{"compound": "Hg2ZnS2Se", "space_group": "P3m1, No. 156", "method": "PET-OMat-S+D3(BJ) (machine-learned potential)", "ΔHf [eV/atom]": -0.34}
{"compound": "MgSiO3", "space_group": "R3c, No. 161", "experiment": "MgSiO3 (enstatite, Pbca): formation enthalpy = -1547.8 kJ/mol (298 K)", "method": "MACE-MPA-0 (machine-learned potential)", "ΔHf [eV/atom]": -2.73}
{"compound": "NbWTe3Se", "system": "nanosheet", "method": "DFT-PBE", "remark": "doubtful: it includes the strain energy of another functional's geometry", "ΔHf [eV/atom]": -0.34}
{"compound": "HfSn2GeO8", "space_group": "P2/m, No. 10", "method": "DFT-PBEsol", "ΔHf [eV/atom]": -2.21}
{"compound": "Si3GeSn2", "space_group": "Imm2, No. 44", "method": "DFT (LDA)", "remark": "doubtful: it includes the strain energy of another functional's geometry", "ΔHf [eV/atom]": 0.11}
{"compound": "Ga2Se3", "space_group": "R-3c, No. 167", "experiment": "Ga2Se3 (phase not stated): formation enthalpy = -406 kJ/mol (298 K, emf cell)", "method": "AM05", "remark": "doubtful: it includes the strain energy of another functional's geometry", "ΔHf [eV/atom]": -0.41}
{"compound": "Sr6Ca3La5", "space_group": "Pm, No. 6", "method": "WC", "ΔHf [eV/atom]": 0.09}
{"compound": "ZnSe2O5", "space_group": "Pbcn, No. 60", "experiment": "formation enthalpy = -888.3 kJ/mol, or -1.151 eV/atom (single crystal, 298.15 K, solution calorimetry)", "method": "PBE+D3(BJ)", "remark": "doubtful: it includes the strain energy of another functional's geometry", "ΔHf [eV/atom]": -0.97}
{"compound": "Sb3AsO6", "space_group": "P21, No. 4", "method": "PBE+D3", "remark": "doubtful: it includes the strain energy of another functional's geometry", "ΔHf [eV/atom]": -1.33}
{"compound": "w-BN", "space_group": "P63mc", "experiment": "formation enthalpy = -262 kJ/mol (w-BN (wurtzitic), 298 K, derived from measured w-BN to h-BN transformation enthalpy, differential scanning calorimetry)", "method": "DFT-r2SCAN", "ΔHf [eV/atom]": -1.30}
{"compound": "TaNbMoP3", "space_group": "Amm2, No. 38", "method": "DFT-PBE", "remark": "doubtful: it includes the strain energy of another functional's geometry", "ΔHf [eV/atom]": -0.88}
{"compound": "ordered Ga0.75Al0.25N", "space_group": "Cm, No. 8", "method": "DFT-PBE", "remark": "doubtful: it includes the strain energy of another functional's geometry", "ΔHf [eV/atom]": -0.70}
{"compound": "Ti3Nb2C2N3", "space_group": "Imm2", "method": "r2SCAN+rVV10", "remark": "doubtful: it includes the strain energy of another functional's geometry", "ΔHf [eV/atom]": -1.35}
{"compound": "Ti2NbAl3", "space_group": "P-3m1, No. 164", "method": "DFT-PBEsol", "ΔHf [eV/atom]": -0.28}
{"compound": "Ag2Ni3Sn2", "space_group": "Cm", "method": "DFT-r2SCAN", "ΔHf [eV/atom]": 0.09}
{"compound": "ordered Ta0.5Nb0.5C", "space_group": "Pm, No. 6", "method": "DFT-PBE", "ΔHf [eV/atom]": -0.16}
{"compound": "Fe7Co5Ni2", "space_group": "Cmmm, No. 65", "method": "MACE-MPA-0 (machine-learned potential)", "ΔHf [eV/atom]": -0.02}
{"compound": "Ta3Nb2WC6", "space_group": "P-62m, No. 189", "method": "DFT (LDA)", "ΔHf [eV/atom]": -0.22}
{"compound": "CdCuAl4O8", "space_group": "F-43m, No. 216", "method": "WC", "remark": "doubtful: it includes the strain energy of another functional's geometry", "ΔHf [eV/atom]": -2.38}
{"compound": "WMoP2As2", "space_group": "Cm, No. 8", "method": "DFT-r2SCAN", "ΔHf [eV/atom]": -0.29}
{"compound": "HfTi3Si8", "space_group": "Amm2", "method": "DFT-PBE", "ΔHf [eV/atom]": -0.55}
{"compound": "Cd3ZnS2Te2", "space_group": "Cmm2", "method": "PBE+D4", "ΔHf [eV/atom]": -0.54}
{"compound": "HfZrTiWSi8", "space_group": "P2", "method": "SCAN", "remark": "doubtful: it includes the strain energy of another functional's geometry", "ΔHf [eV/atom]": -0.39}
{"compound": "SrCaZrTiO6", "space_group": "I-4, No. 82", "method": "DFT-PBEsol", "remark": "doubtful: it includes the strain energy of another functional's geometry", "ΔHf [eV/atom]": -3.28}
{"compound": "ordered Sn0.0625Ge0.0625Si0.875", "space_group": "Cm, No. 8", "method": "DFT-PBE", "remark": "doubtful: it includes the strain energy of another functional's geometry", "ΔHf [eV/atom]": 0.07}
{"compound": "ZrTi3S2O6", "space_group": "C2/m", "method": "DFT-PBEsol", "ΔHf [eV/atom]": -2.56}
{"compound": "HfSnSiGeO8", "space_group": "I-4", "method": "DFT-PBEsol", "ΔHf [eV/atom]": -2.38}
{"compound": "NiPtSi", "space_group": "P-62m, No. 189", "method": "AM05", "remark": "doubtful: it relaxed to a cell whose proportions differ from the given one's by over 8%", "ΔHf [eV/atom]": -0.63}
{"compound": "ZrTiSe2S2", "space_group": "Cmmm, No. 65", "method": "DFT-PBEsol", "ΔHf [eV/atom]": -1.20}
{"compound": "ordered Zn0.75Cd0.25O", "space_group": "P-43m, No. 215", "method": "DFT-r2SCAN", "remark": "doubtful: it includes the strain energy of another functional's geometry", "ΔHf [eV/atom]": -1.47}
{"compound": "RhCo", "space_group": "Pmmn, No. 59", "method": "optB88-vdW", "remark": "doubtful: it includes the strain energy of another functional's geometry", "ΔHf [eV/atom]": 0.12}
{"compound": "Ta2O5", "space_group": "Pmmn, No. 59", "experiment": "Ta2O5 (phase not stated): formation enthalpy = -2050 kJ/mol (293 K)", "method": "DFT-PBE", "remark": "doubtful: it includes the strain energy of another functional's geometry", "ΔHf [eV/atom]": -2.85}